Formula, Theory, net atomic charge of Al in the first product by Hirshfeld partitioning [e], Length of the newly formed N–H bond in the second product [angstrom], Mayer bond index for the N-H bond formed in the second product, Hirshfeld (stockholder) charge on the second product's N atom [e]
vapor-phase conversion of Al(CH₃)₂Cl and NH₂ into Al(CH₂)(CH₃)Cl and NH₃ by an abstraction mechanism, ωB97X-D3(BJ), 0.55, 1.01, 1.00, -0.33